Calculated properties

compound; symmetry; method; remark; energy of mixing from TiIr3 and TiZn3 in the Pm-3m structure [meV/atom]
Ti2Zn5Ir; I4/mmm; PBEsol; doubtful: the cell and its end members may not have kept one structure; 29.32